compound  space group  case  theory  remark  result
reaction MoCp(CO)2(NO)* + H* → Mo(CO)2(NO)* + CpH* on Mo(110)  -  -  r2SCAN+rVV10//rev-vdW-DF2  this method puts whole depositions too far uphill  reaction energy (each species adsorbed separately) 0.86 eV
a-ZrO2 on a-Al2O3  -  mean line of the regular O atoms inside the amorphous ZrO2 in a stack  HSE06 ΔSCF  one small model of the interface  core-level O 1s binding energy (from the valence band maximum of amorphous ZrO2, calibrated to one measured line) 527.23 eV
pristine TiN (100) facet  -  Hf atom (in Cl3Hf; bonded to 3 Cl, and to N of the surface) of the adsorbed product of the step HfCl4 → HfCl3* + Cl*, coverage 0.86 per nm²  r2SCAN ΔSCF on r2SCAN+rVV10 geometries  its lab check passed, but had no case like this; the program warned about the relaxation's electronic state; its calibration, in a metal, may not carry over; the product may have lower forms; less sure for a transition metal in a compound  core-level Hf 4f7/2 binding energy (from the Fermi level, calibrated to one measured line) 15.93 eV
rutile TiO2 with 2 Er_Ti and 1 V_O per 16-f.u. cell  -  lowest arrangement found, stress-free, space group P1, the ideal rutile cell's axes a ≤ b  r2SCAN+rVV10  this method missed its lab check; the rutile cell can't hold a distortion that may lower it; the cell is polar, so this may be a frozen ferroelectric's response; undoped rutile TiO2 comes out much too soft  soft-mode frequency along a 63 cm-1; soft-mode frequency along b 57 cm-1; soft-mode frequency along c 57 cm-1; soft-mode share of the ionic permittivity along a 0.14; soft-mode share of the ionic permittivity along b 0.14; soft-mode share of the ionic permittivity along c 0.40
clean W(100)  -  one impact of a neutral 8 eV He atom, incident along the normal, on a line that passes 1.18 Å from W at the top and 1.79 Å from W at the top, slab at 0 K, depths below the host's highest atom, negative above it  r2SCAN molecular dynamics  one trajectory, not a mean  kinetic energy of the slab (at 0.7 fs) 0.00 eV; kinetic energy of the slab (at 4 fs) 0.00 eV; kinetic energy of the slab (at 7.4 fs) 0.00 eV; kinetic energy of the slab (at 10.8 fs) 0.00 eV; kinetic energy of the slab (at 14.9 fs) 0.04 eV; kinetic energy of the slab (at 20.1 fs) 0.21 eV
OH-terminated amorphous HfO2 (6.7 OH nm⁻²)  -  HfCl4 adsorbed on a full inhibitor layer of ethanethiol (bound by EtSH + OH* → C2H5S* + H2O; 3.3 per nm²), 1.19 nm² cell  HSE06-D3(BJ)//r2SCAN+rVV10  not checked against measurements; includes a rearrangement of the surface; one patch of a glass that a learned potential made  molecular adsorption energy (negative if bound) -1.65 eV
Cl/Ge(111) at a coverage of one Cl on every top-layer Ge atom  -  etch step (*Ge)3GeCl + HF(g) → (*Ge)2GeClF + *GeH (HF breaking the Ge-Ge back bond), 1.25 nm² cell  HSE06-D3(BJ)//r2SCAN+rVV10  its k-points omit Γ, so the gap may be too wide  calculated gap of the thin slab with its surface states (before the step) 1.72 eV; highest occupied level of the slab (before the step, relative to vacuum) -6.54 eV; lowest unoccupied level of the slab (before the step, relative to vacuum) -4.82 eV; calculated gap of the thin slab with its surface states (at the transition state) 1.63 eV; calculated gap of the thin slab with its surface states (with the products adsorbed) 1.78 eV
an interstitial O2 molecule in amorphous Ga-Zn oxide (Ga:Zn = 1:5)  -  at a site beside a void where it rests at charge 0 as a triplet O2 molecule, with O bonded to no metal, and O bonded to Zn at 2.46 Å, Fermi level at the conduction band minimum, against O2 gas  HISS  a learned potential made the glass; not checked against measurements, and a related check on crystals missed; without dispersion; one site in one model  formation energy (charge 0) 0.69 eV
α-cristobalite SiO2(101) surface with 4.9 NH2/nm²  -  band of the symmetric N-H stretch of NH2 bonded to Hf and Si (one mode per cell) at the reacting site after the step N-H* + HfCl4 → N-HfCl3* + HCl, 1.6 nm² cell  r2SCAN+rVV10  not checked against measurements; one of several forms of this termination; the product may have lower forms  infrared intensity (per cell, field normal to the surface) 1.0 km/mol
Co(0001) + 1.2 I nm⁻² (terrace)  -  etch step *CoI + *I → CoI2(g) (the Co is an adatom, and takes I from the terrace), 0.84 nm² cell  rev-vdW-DF2//r2SCAN+rVV10  not checked against measurements  reaction energy (to the adsorbed products, before desorption) 0.04 eV; reaction energy (to the adsorbed product in its lowest form found) -0.12 eV
cluster of 3 Ni atoms on a single layer of 1T-HfS2  -  lowest heaped or upright form  r2SCAN+rVV10  -  shortest Ni-Ni distance within the cluster 2.30 Å; shortest distance to a surface S atom 2.13 Å; net Bader charge on the cluster 0.51 e; net Hirshfeld spin moment on the cluster 2.2 μB; adhesion energy against the free cluster frozen in this shape (positive if bound) 5.16 eV
SiH2I* → SiH2* + I* on Co/Si-terminated CoSi(100)  -  -  harmonic transition-state theory on RPBE//rev-vdW-DF2  the saddle has no imaginary mode on a rigid slab  log10 of the forward rate constant in s⁻¹ (200 °C) 10.9; log10 of the forward rate constant in s⁻¹ (300 °C) 11.2; log10 of the forward rate constant in s⁻¹ (400 °C) 11.4; log10 of the backward rate constant in s⁻¹ (300 °C, per site at unit coverages) 12.2
the gas-phase dissociation Ta(allyl)Cl4 → Ta(allyl)Cl3 + Cl  -  -  PBE0-D3(BJ)//ωB97X-D3(BJ)  not checked against measurements  bond dissociation energy at 0 K 3.27 eV
Si0.5Ge0.5(100)-(2×1), with one H on each dimer atom, after adsorbing 1.6 HF per nm²  -  removal of one surface atom as GeH2(g), 1.23 nm² cell  rev-vdW-DF2//r2SCAN+rVV10  not checked against measurements; a rebuilt layer, which a real surface needn't reach; an upper bound; one random arrangement of the alloy  removal energy (at the easiest site found, with any ligands taken from the surface) 3.53 eV
amorphous In-Ga-Zn oxide (In:Ga:Zn = 5:1:6)  -  O atom (neighbours Zn at 2.02 Å (which has 4 O), In at 2.14 Å (5 O), Zn at 2.24 Å (5 O), In at 2.36 Å (6 O)), defect-free, quenched sample 4, 1 eV broadening, energy scale calibrated to ZnO's measured peak  LAK with a full core hole on r2SCAN geometries  not checked against measurements; a learned potential made the glass  peak cross-section of the O K-edge absorption (the only peak) 0.87 Mb
vitreous Al2O3  -  reaction Al-O + H2 → Al-H + H-O of one molecule with one Al-O bond, lowest found in a search over such bonds  PBE0-D3(BJ) on r2SCAN+rVV10 geometries  the same calculation in r2SCAN+rVV10 missed its lab check on reaction energies; a learned potential made the glass; the search is unsure in glasses with a metal; includes a lasting rearrangement of the glass  reaction energy (from the free gas and the empty glass, negative if favourable) 0.26 eV
adsorbate cyclo[C(CH2CH3)(SiI3)CHCHCHCH] on a NiSi(111) slab with Ni and Si both in the terminating layer  -  -  rev-vdW-DF2  this method missed its lab check on binding energies  harmonic free energy of adsorption at 10 Pa (200 °C) -0.21 eV; harmonic free energy of adsorption at 10 Pa (300 °C) 0.14 eV; harmonic free energy of adsorption at 10 Pa (400 °C) 0.49 eV
diamond cubic Si  Fd-3m, #227  interstitial C next to substitutional Au (C(i)–Au(Si)), charge -2, Cs symmetry  RPBE at r2SCAN's lattice  -  mean distance from C to 3 Si neighbours (for the defect's C, 64-site cell, one k-point) 1.833 Å
(0001) face of beta-Si3N4 bearing 6.0 NH2 and 6.0 NH species per square nanometre  -  N atom (in C2H9N2Si; bonded to 2 H and Si) of the adsorbed product of the step N-SiH(NMe2)2* + NH3 → N-SiH(NH2)(NMe2)* + HNMe2 (earlier: SiH(NMe2)3 binds at N-H and loses NMe2 as HNMe2), coverage 0.67 per nm²  HSE06 ΔSCF on r2SCAN+rVV10 geometries  not checked against measurements; the product may have lower forms  core-level N 1s binding-energy shift (relative to N bonded to 3 H in gaseous NH3) -2.78 eV
amorphous phase of In-Ga-Zn-O with 1:2:1 cation stoichiometry  -  Zn atom (bonded to 4 O; 3.62 Å from the defect) at an O vacancy holding two H (charge +2; as one H on metal and a hydroxyl; the missing O was bonded to 1 In, 2 Ga and 1 Zn; nearest metals Ga at 1.7 Å, Ga at 2.2 Å, In at 2.4 Å, Zn at 2.5 Å and Zn at 3.6 Å)  r2SCAN  not checked against measurements; a learned potential made the glass; without the cell's charged background, about 0.2 eV higher per unit of positive charge; with the core hole its sign may differ  initial-state Zn 1s binding-energy shift (relative to its element's mean in the defect-free film) 0.25 eV; initial-state Zn 1s binding-energy shift (relative to the same atom without the defect) -0.07 eV
the reaction CHCNCH* → CHNC* + CH* on Ir(111)  -  -  harmonic transition-state theory on RPBE//rev-vdW-DF2  -  log10 of the forward rate constant in s⁻¹ (200 °C) 0.7; log10 of the forward rate constant in s⁻¹ (300 °C) 2.8; log10 of the forward rate constant in s⁻¹ (400 °C) 4.4; log10 of the backward rate constant in s⁻¹ (300 °C, per site at unit coverages) 2.2
Ru(0001) fully covered with fcc-site H  -  C atom (bonded to 2 H and 2 C; one of 2 alike) of intact adsorbed 3-hexyne, coverage 0.99 per nm²  RPBE ΔSCF on r2SCAN+rVV10 geometries  not checked against measurements; at best metastable, as a reacted form is lower; a bond of the surface opens  core-level C 1s binding-energy shift (relative to C bonded to 2 H and 2 C in gaseous hexyne, after adding the adsorbate-free surface's work function) -1.84 eV
aqueous complexation reaction [Ce(H2O)8]3+ + NH2OH = [Ce(NH2OH)(H2O)7]3+ + H2O  -  ligand, in any protonation state: hydroxylamine  LC-ωPBE-D3(BJ)/SMD//B3LYP-D4 with no outer waters  the same calculation in ωB97M-V/SMD missed its lab check; the method's mean absolute error on like measurements is 8.8 log units  log10 of the binding constant at 25 °C 0.6
amorphous phase of In-Ga-Zn-O with 1:1:2 cation stoichiometry  -  O atom (bonded to 2 In and 2 Zn; 3.91 Å from the defect) at an O vacancy holding one H (charge +1; as H on metal; the missing O was bonded to 1 In, 1 Ga and 2 Zn; nearest metals Zn at 1.6 Å, In at 2.0 Å, Ga at 2.5 Å, Zn at 3.1 Å and Zn at 3.3 Å)  LAK on r2SCAN geometries  such values missed their lab check; a learned potential made the glass; includes a lasting rearrangement of the glass  quadrupole coupling C_Q of ¹⁷O -1.89 MHz